free-standing (-111) slab of monoclinic (P21/c) HfO2 with 6 cation layers, with 2 H2O taken up on each face, doped with 2 Gd for Hf and 1 O vacancy per 44 Å² cell, dopants in the outermost cation layer / r2SCAN on r2SCAN+rVV10 geometries (remark: not checked against measurements) / solution energy (taking up bixbyite Gd2O3 and giving off monoclinic HfO2) -0.179 eV per Gd